DFT results

Calculations on neutral In on the Sc site ($\mathrm{In_{Sc}}$) (site 2 of 3) in YSc$_{6}$InN$_{8}$ in Cmmm (32-atom cell, from the pure elements) with PBEsol (remark: doubtful: it includes the strain energy of another functional's geometry) yield a formation energy of 4.55 eV.